Calculated properties

| Compound | Symmetry | Case | Theory | Remark | Result |
|---|---|---|---|---|---|
| SrCa3MgZn3 | Fmmm | - | WC | - | D(E) averaged from about 0.4 eV below to about 0.4 eV above EF 0.745 states/eV per atom |
| Si4C3Ge | Pmn2_1, No. 31 | As-on-C substitution (site 1 of 3), 1 in every 12 substituted | MS-PBEl | doubtful: it includes the strain energy of another functional's geometry | substitutional energy 2.53 eV |